DFT results

| crystal | symmetry | case | method | remark | isotropic ²⁷Al HFCC [MHz] | ²⁷Al dipolar hyperfine coupling b (A∥ = a_iso + 2b) [MHz] |
|---|---|---|---|---|---|---|
| alpha-Al2O3 | R-3c | La on Al's site, charge +1, spin 1/2, about C1 symmetry, nucleus: Al with 6 O at 1.78 to 2.05 Å, 2.01 Å from the atom with the most spin | r²SCAN on HSE06 geometries | the isotropic part lacks core polarization | -10.8 | 0.59 |